## LiYTi2O6 in R3, -0.5% uniaxial strain along [11-20]
HSE06+BSE results
lowest direct exciton binding energy: 0.683 eV
excitation energy of the lowest-lying bright excitonic state: 4.375 eV
BSE refractive index at 589 nm: 2.409

## Xe in Fm-3m
HSE06+BSE results
lowest direct exciton binding energy: 1.559 eV
excitation energy of the lowest-lying bright excitonic state: 5.824 eV
BSE refractive index at 589 nm: 1.602
experimental value: Xe (solid, Fm-3m): exciton binding energy 1 eV (Frenkel exciton, gap minus lowest exciton energy), refractive index 1.49 (40 K)

## Rb2AgAsF6 in Fm-3m
HSE06+BSE results
lowest direct exciton binding energy: 1.746 eV
excitation energy of the lowest-lying bright excitonic state: 3.760 eV
BSE refractive index at 589 nm: 1.823

## C4H10 in P21/c, -3.6% biaxial strain in the (001) plane
HSE06+BSE results
lowest direct exciton binding energy: 1.824 eV
excitation energy of the lowest-lying bright excitonic state: 7.299 eV
BSE refractive index at 589 nm: 1.660